We ran r2SCAN on CsF6In2K (#146) (+2.4% (10-10) biaxial strain) and found that its strain energy per atom is 0.368 meV per atom and its average in-plane stress (σxx + σyy)/2 (tensile > 0) is 0.708 GPa.
When CaGeMg (#189) (uniaxial [0001] strain of +1.6%) is calculated with PET-OMat-S (machine-learned potential), the strain energy per atom is 1.422 meV per atom and the uniaxial stress (+ tensile, − compressive) is 1.200 GPa.
When chalcopyrite As2SnZn (#122) (+1.5% biaxial strain parallel to (001), zero out-of-plane strain) is calculated with N12, the strain energy per atom is 4.090 meV per atom and the average in-plane stress (σxx + σyy)/2 (tensile > 0) is 1.849 GPa.
When anti-NiAs-type NNb (+1.12% [0001]/[1-100] shear strain) is calculated with PET-OMAD-S (machine-learned potential), the strain energy per atom is 0.716 meV per atom and the shear stress τ is 2.023 GPa.